Calculated properties

According to DFT-PBEsol, LiCuZn4 [Amm2] has a volume of 13.0 Å³/atom.

At the r2SCAN+rVV10 level, CdGa4 [I4/m] shows a calculated band gap of 0.00 eV.